Q: What does r2SCAN+rVV10 give for one adsorbed Fe atom on the bare (100) surface of ZrN (remark: the program warned about an electronic state)?
A: The nearest-neighbor Zr distance at the saddle point of the minimum-barrier hop is 2.81 angstrom, the adatom height at the transition state of the easiest hop, relative to the clean surface's outermost atom is 2.24 angstrom, the Bader charge at the saddle point of the lowest-barrier hop is -0.36 e and the unsigned Hirshfeld spin moment of the adatom in the transition state for the easiest hop is 3.40 μ_B.